[rVV10] Sn3Se3S (space group P21/m), sheet, 1-layer slab: formation energy = -0.3 eV/atom
[DFT-r2SCAN] Cd6SSe3Te2 (space group Pm), neutral selenium on the tellurium site (Se(Te)) (site 1 of 2), 24-atom supercell: mean outward shift of the defect site's first shell of neighbours = -0.122 Å, largest shift of a host atom = 0.137 Å
[DFT-HSE06] Rb4Hg2O (space group C2/m), (010) face, 8.5-Å-thick slab (remark: doubtful: the cells may differ in a second way, such as a distortion that only some of them made, so their differences needn't come from the stated change): ionization potential = 1.9 eV
[optB88-vdW] TaWMo2N4 (space group C2): density of states within about 0.4 eV of the Fermi level = 0.526 states/eV per atom